| compound | space group | method | electron effective mass m* [m0] |
|---|---|---|---|
| C<sub>6</sub>H<sub>24</sub>Cl<sub>6</sub>N<sub>3</sub>Sb | #2 | r2SCAN+rVV10 | 10.00 |